First-principles data

r²SCAN gives Ag2 Cu1 F8 (space group P21/c) a bulk elastic modulus of 28 GPa.
PBEsol predicts that Fe8 Ru2 Si9 Ti1(11-23) (space group R-3m) (no spin) has a surface energy of 2.36 J m-2.
r²SCAN gives NaCl-type MgC a maximum on-site magnetic moment of 1.13 μ_B, a net magnetization of 0.00 T, a Fermi-level spin polarization magnitude of 0.00 % and a lowest energy among non-FM spin configurations, referenced to FM of -21.5 meV per magnetic atom.
HSE06+D3 gives Ga2S (space group P-3m1) an E_form of -0.28 eV per atom.
r²SCAN gives B1 H4 Pd5 (space group R-3m) a total magnetic moment per atom of 0.00 μB/atom.
r²SCAN predicts that Ba3Zn2Ga4 (space group P-62m) has a ρ_calc of 5.28 g cm⁻³, an energy relative to the most stable decomposition products of 28 meV per atom, a cohesive energy Ec of 2.71 eV per atom and a DOS(EF) of 0.43 per eV per atom.
HSE06 predicts that As4 Ga1 Li1 (space group F222) has a calculated smallest direct band-gap energy Eg,dir of 2.04 eV.
r²SCAN predicts that Ba9 O25 Pb16 S14 Se2 Ti2 Zr6(010) (space group Fmm2) has a valence band maximum below the vacuum level of 4.35 eV.
r²SCAN predicts that K2 Se4 Sn1 Zn1 (space group I-42m) has a calculated smallest direct band-gap energy Eg,dir of 2.31 eV.
r²SCAN gives B3 Ni1 V1 (space group Cmcm) a bulk elastic modulus of 287 GPa.
r2SCAN+rVV10 gives Zn5Te4Se (space group P3m1) a modulus of rigidity (G) of 25 GPa and a Young's modulus E of 65 GPa.
HSE06+D3 predicts that B2 O3 (space group P212121) has a calculated smallest direct band-gap energy Eg,dir of 8.21 eV, a ρ_calc of 2.02 g cm⁻³ and an energy relative to the most stable decomposition products of 36 meV per atom. Measurements on B2 O3 (amorphous) find a density of 1.84 g/cm³ (commercial glass, from specific gravity).
r²SCAN gives Al2 Bi1 Mo2 O12 Sm1 (space group P21) a volume of 11.4 Å3/atom.
r²SCAN predicts that Nb1 Nd1 O6 Ti1 (space group P3) has a volume of 13.2 Å3/atom.
r2SCAN+rVV10 predicts that 1T-NbSe2 has a total magnetic moment per atom of 0.00 μB/atom.
r²SCAN gives Ca3 Pd1(011) (space group Pnma) a surface energy of 0.62 J m-2.